| Compound | Case | Functional | d_min(O_molecule–Mo_surface) [angstrom] | Vertical position of the precursor's Mo atom relative to the topmost non-hydrogen atom of the unperturbed layer, positive above [angstrom] | Bader net charge of the adsorbate [e] |
|---|---|---|---|---|---|
| Mo (110), bare | tricarbonyl(cycloheptatriene)molybdenum adsorbed on a full inhibitor layer of 3-hexyne (bound by hexyne → C6H9* + ½ H2; 3.3 per nm²), less one molecule per cell,, 1.54 nm² supercell | r²SCAN+rVV10 | 2.28 | 1.7 | -0.18 |